Computed values

PBEsol predicts that In2BP3 (No. 119) (remark: without LO-TO splitting) has a highest zone-center phonon of 603 cm-1.